## Li12B2P3O4(PO4)3 (P21)
r²SCAN+rVV10 results
magnetic moment: 0.0 μB/atom

## ordered Ga0.5Al0.5Ge0.5Si0.5As (P3m1)
an optimally tuned hybrid (PBE-based, with a spin-orbit correction) results
calculated excess of the least direct gap over the band gap, by the optimally tuned hybrid: 0.19 eV

## Mn2PdO6 (Pnnm)
PBEsol+DMFT at 600 K with no U on the anions, paramagnetic, at long wavelengths results
long-wave refractive index by DMFT: 3.73

## YGdH2O2(013) surface (Pmc2_1)
DFT-r2SCAN results
surface energy: 0.9 J/m2

## Ta3CuCa2N6 (R-3m)
r²SCAN+rVV10 results
magnetic moment: 0.0 μB/atom

## NbRbS2 (P-6m2), wavelength: 780, thickness: 1500, diameter: 20, bias: 2, gap: HSE06, bands: hse06
AMSET (on HSE06's bands) results
mobility of electrons in the photodiode: 104.6 cm²/(V s)
mobility of holes in the photodiode: 145.0 cm²/(V s)

## calcium indate (Fd-3m)
DFT-r2SCAN results
formation energy: -2.2 eV/atom

## Sn3LaNaTe5 (R3m), temperature: 600, bands: hse06, carriers: electrons, doping: 19
r²SCAN's bands fitted to HSE06's (with spin-orbit coupling) results
band gap of the bands used, in HSE06 with spin-orbit coupling: 0.43 eV

## NbTi3N4 (Pm-3m)
DFT-r2SCAN results
magnetic moment: 0.0 μB/atom

## In4O6F(110) surface (P-43m)
r²SCAN+rVV10 results
surface energy: 0.3 J/m2

## ZnCu2GeO4 (P2/m)
DFT-r2SCAN results
shear modulus: 59 GPa
Young's modulus: 159 GPa

## AlGaH4S2BrCl5 (P1)
DFT-HSE06 results
calculated least direct gap: 5.41 eV

## AuNa2As (Cmcm), temperature: 600, bands: hse06, carriers: electrons, doping: 19
strained cells' stresses (r²SCAN+rVV10) results
longitudinal modulus, as AMSET was given it: 62 GPa

## Ir4YCa (F-43m), spin-orbit: if heavy
Eliashberg theory (on r²SCAN's linear response, with PBEsol's spin-orbit correction) results
superconducting temperature by isotropic Eliashberg theory in r2SCAN, with any correction for spin-orbit coupling: 9.9 K
superconducting temperature by anisotropic Eliashberg theory in r2SCAN, with any correction for spin-orbit coupling: 10.3 K
electron-phonon coupling λ: 1.21
logarithmic mean energy of the phonons that couple: 10.5 meV
Sommerfeld coefficient γ in r2SCAN, with any correction for spin-orbit coupling: 29.72 mJ/(mol K²)
London penetration depth without defects in r2SCAN, with any correction for spin-orbit coupling: 102 nm

## barium hafnium sulfide (P6_3/mmc)
r²SCAN with the gap of HSE06, with independent particles results
film's extinction coefficient k at 248 nm: 1.29
film's refractive index n at 248 nm: 2.48

## CrRe4N3 (P-6m2), (0001) surface, no spin
DFT-r2SCAN results
surface energy: 1.1 J/m2

## W2Hf2Ba5O15 (P-3m1)
DFT-r2SCAN results
volume: 14 Å³/atom

## BaTl4Te7 (C2)
DFT-HSE06 results
calculated band gap: 0.4 eV

## bismuth dioxide (C2/c)
DFT-r2SCAN results
magnetic moment: 0.0 μB/atom

## ZnAs2Cl2 (R-3m), temperature: 900, bands: hse06, carriers: electrons, doping: 19
strained cells' levels (r²SCAN, without spin-orbit coupling) results
electrons' deformation potential: 3.1 eV

## NaLiSi2 (C2/c)
DFT-HSE06 results
calculated least direct gap: 1.12 eV

## In2SbTe (R-3m)
r²SCAN+rVV10 results
width of the hyperbolic range of photon energy: 0.00 eV
chroma C*: 6
lightness L*: 84
redness a*: -6
yellowness b*: 1
least plasma energy over polarisations: 5.44 eV

## ruthenium(III) iodide(031) surface (Pmmn)
r²SCAN+rVV10 results
surface energy: 0.2 J/m2

## MgBi2Y6CaSe6(100) surface (Fm-3m)
r²SCAN+rVV10 results
surface energy: 0.6 J/m2

## hafnium molybdate(0001) surface (P-3m1)
DFT-r2SCAN results
ionization potential: 9.2 eV

## Ni3SiO5 (C2/m)
DFT-r2SCAN results
magnetic moment: 0.0 μB/atom

## CuGdO2 (Pnma)
DFT-HSE06 results
free path beyond which half of the heat is carried at 300 K by the Boltzmann equation in HSE06: 55.3 nm
share of the heat-carrying phonons' scattering that is by four-phonon collisions at 300 K by the Boltzmann equation in HSE06: 11.1 %

## NbTaCaO4 (Pma2), temperature: 300
DFT-HSE06 results
lattice thermal conductivity in its best direction at 300 K by the Boltzmann equation in HSE06: 34.72 W/(m K)
mean lattice thermal conductivity with one isotope of each element at 300 K by the Boltzmann equation in HSE06: 25.62 W/(m K)
share of the heat-carrying phonons' scattering that is by four-phonon collisions at 300 K by the Boltzmann equation in HSE06: 3.1 %
free path beyond which half of the heat is carried at 300 K by the Boltzmann equation in HSE06: 82.1 nm
lattice thermal conductivity along a at 300 K by the Boltzmann equation in HSE06: 32.40 W/(m K)
lattice thermal conductivity along b at 300 K by the Boltzmann equation in HSE06: 8.12 W/(m K)

## Si4C4O(10-10) surface (P-3m1)
DFT-r2SCAN results
ionization potential: 4.7 eV

## Ni3CoSi8 (Cmmm)
DFT-r2SCAN results
density: 4.99 g/cm³
cohesive energy: 5.07 eV/atom
states at Fermi level: 0.123 per eV per atom

## BiSn3Te2 (P-3m1), (10-12) surface
r²SCAN+rVV10 results
surface energy: 0.4 J/m2

## BiPt2Lu2Sb (I-42d)
r²SCAN+rVV10 results
bulk modulus: 113 GPa